compound  symmetry  case  functional  remark  result
ZrN (100) contact on BAsO4 (100)  -  -  r2SCAN+rVV10 with HSE06 band edges  this method failed a lab check: a barrier's change between two metals on one substrate  φBn 2.33 eV; φBp 4.41 eV
YN (100) on top of Ga2AsP (001) [zincblende (100)]  -  -  r2SCAN+rVV10  -  W_sep 1.21 J/m²; minimum atom–atom distance between film and substrate 1.96 angstrom; interface dipole -1.90 eV
trigonal La2O3 (0001) on top of WSe2 (0001), fit 2  -  -  r2SCAN+rVV10  -  W_sep 0.343 J/m²; minimum atom–atom distance between film and substrate 3.13 angstrom; interface dipole -0.00261 eV
Si (110) on top of AlInP2 (100) [zincblende (110)], fit 3  -  -  r2SCAN+rVV10  -  W_sep 2.52 J/m²; minimum atom–atom distance between film and substrate 2.29 angstrom; interface dipole 0.322 eV
CaF2 (111) on an orthorhombic BaTiO3 (100) substrate, fit 3  -  -  r2SCAN+rVV10 with HSE06 band edges  -  VBO (CaF2 relative to BaTiO3) -2.10 eV; CBO (CaF2 relative to BaTiO3) 3.88 eV
ThGe2 (thorium digermanide)  Cmcm  -  r2SCAN  -  net magnetization 0.00 μ_B/atom
GaSb (110) on a SrNb2O6 (010) substrate  -  -  r2SCAN+rVV10 with HSE06 band edges  -  VBO (GaSb relative to SrNb2O6) 3.71 eV; CBO (GaSb relative to SrNb2O6) -0.187 eV
InGa2N3  Cm  (111) face  r2SCAN+rVV10  -  surface energy γ 1.76 J/m²
I4/mmm Ca4Sb2O(001) on Pnnm CaCl2(010), fit 4  -  -  r2SCAN+rVV10  -  W_sep 0.425 J/m²; minimum atom–atom distance between film and substrate 2.68 angstrom; interface dipole -0.345 eV
MgPdF6 (01-12) on a TeO3 (01-12) substrate  -  -  r2SCAN+rVV10 with HSE06 band edges  -  VBO (MgPdF6 relative to TeO3) -0.182 eV; CBO (MgPdF6 relative to TeO3) 0.908 eV
P212121 BaSiO3(001) on P63/mmc K3As(10-11)  -  -  r2SCAN+rVV10  -  W_sep 0.451 J/m²; minimum atom–atom distance between film and substrate 2.55 angstrom; interface dipole 0.231 eV
GaP (100) contacted by V3Si  -  -  r2SCAN  -  γ_int 0.211 J/m²